First-principles data

crystal & symmetry & theory & calculated VBM–CBM gap [eV] \\
\hline
PHF4 & P2_12_12_1 & HSE06 hybrid DFT & 9.7 \\